We ran WC on strontium molybdenum tungsten sulfide (SrMoWS₆) [C2/m] (remark: doubtful: it includes the strain energy of another functional's geometry) and found that its formation energy is -0.95 eV/atom.